DFT results

crystal; system; functional; remark; E_CBM - E(+/-) [eV]; E(+/-) - E_VBM [eV]
N on O's site in amorphous InGaZnO4 of low density (5.53 g/cm³); at an O site originally bonded to Ga at 1.81 Å, Ga at 1.90 Å, In at 2.14 Å; HISS; "a learned potential made the glass; not checked against measurements, and a related check on crystals missed; one site in one model"; 1.37; 2.04